formula  case  functional  remark  ⁶⁷Zn quadrupolar coupling constant C_Q [MHz]
amorphous In-Zn mixed oxide with a molar In-to-Zn ratio of 5:1  Zn atom (bonded to 4 O; 2.02 Å from the defect) at an O vacancy (charge +2; the missing O was bonded to 2 In and 1 Zn; nearest metals In at 1.9 Å, Zn at 2.0 Å, In at 2.2 Å, In at 3.0 Å and In at 3.2 Å)  LAK on r²SCAN geometries  such values missed their lab check; a learned potential made the glass; the structure isn't a minimum in HSE06  -25.3